DFT results

amorphous SiO2 with a surface OH density of 4.1 nm⁻², N atom (bonded to 2 C and Al) of intact adsorbed Al(NMe2)3, adsorbate coverage of 0.69 per nm² by r2SCAN+rVV10 (remark: one small patch, and a learned potential made the glass; the surface is metastable, as it has a lower form; at best metastable, as a reacted form is lower) -> nitrogen–carbon bond length 1.45 Å, nitrogen–aluminum bond length 1.79 Å, height h above the top non-H atom of the adsorbate-free slab 0.9 Å